| Compound | Space group | Case | Functional | Remark | Result |
|---|---|---|---|---|---|
| MoO2Br2* → MoO2Br* + Br* on the Si-terminated (10-11) surface of hexagonal MoSi2 | - | - | RPBE//rev-vdW-DF2 | the top lies below the separated reactants or products | activation energy (Ea) relative to the adsorbed reactant state -0.02 eV; energy of the activated complex relative to the reactant in the gas phase -1.62 eV |
| Ta(cyclo[CCHCHCHCH])Cp adsorbed on Si-terminated TaSi2(10-12) | - | - | RPBE//rev-vdW-DF2 | the same calculation in rev-vdW-DF2 missed its lab check | ΔEf (vs. Ta(s), CH4(g), H2(g)) 12.09 eV |
| TiAlN2 | I41/amd | diffusion of nitrogen-site ruthenium via nitrogen vacancies, an ordered alloy | optB86b-vdW on r²SCAN geometries | not checked against measurements; a lower path may be missing; activation energies built on it missed their lab check | 3D migration barrier 3.55 eV; highest saddle-point energy for solute jumps, relative to the most stable solute–vacancy pair 3.55 eV |
| H_i point defect near the interface of a-HfO2 on a-InGaZnO4 | - | 0.3 Å into the amorphous HfO2 from interface 1, bonded to 1 O at charge +1, bonded to 1 In + 1 Zn at charge -1 | HISS | one site in one model; a metastable level in HSE06; its depth differs with its charge; the same calculation in HSE06 missed its lab check | Fermi level above the amorphous InGaZnO4 VBM at which charge states 0 and -1 have equal formation energy 1.46 eV |